WRh3 [Pm-3m], (111) surface plane, 11.0 Å slab
functional: PET-OMAD-S (machine-learned potential)
surface energy: 2.3 J/m^2